First-principles data

crystal, case, functional, remark, Bader charge of the reacting Sn atom at the transition state [e], Bader charge of the reacting H atom at the transition state [e]
"hydroxylated rutile SnO2(110), with 4.7 terminal OH and 4.7 bridging OH per nm²", "reaction OH* + H2O2 → OOH* + H2O (surface group's replacement), 1.29 nm² cell", r2SCAN+rVV10, sensitive to the slab's thickness, 2.55, 0.64